DFT results

At the r2SCAN+rVV10 level, the band of the bend of OH bonded to Si (mixed with the Si-O stretch of OH bonded to Si; motion of the slab's own bonds; 4 modes per cell) at the reacting site before the step O-H* + RuCpEt(CO)2 → O-Ru(C5H5)(CO)2* + C2H6 on α-cristobalite SiO2(101) with 4.9 single silanols per nm² (1.6 nm² cell) (remark: such values missed their lab check in r2SCAN+rVV10) shows a harmonic frequency ω of the band's lowest-frequency mode of 980 1/cm and a maximum harmonic wavenumber among the band's modes of 985 1/cm.